First-principles data

formula & system & method & remark & migration barrier for a nearest-neighbor hop of 2.61 Å [eV] \\
\hline
SnO2 & O migration by the vacancy mechanism, rutile, charge +2 & RPA+ on HSE06's orbitals & not checked against measurements & 0.97 \\